Calculated properties

When W diffusion along the Σ11 (113)[1-10] symmetric tilt grain boundary in fcc Rh is calculated with DFT-r2SCAN (remark: this method missed its lab check), the excess energy of W on a substitutional site over the most favorable W configuration there is 0.00 eV and the energy of the W–vacancy pair on the Rh lattice sites above the W ground-state configuration there is 1.48 eV.
When interfacial diffusion of W at the Ru(0001)/TiN(111) coincidence interface with Ti-terminated TiN (matched at 16:13 surface cells, rotated by 13.9°, TiN strained by 0.3% and 0.3%) is calculated with DFT-PBEsol (remark: the same calculation in r2SCAN missed its lab check; an idealized interface), the excess energy of W on a substitutional site over the most favorable W configuration there is 0.00 eV and the energy of the W–vacancy pair on the Ru lattice sites above the W ground-state configuration there is 1.82 eV.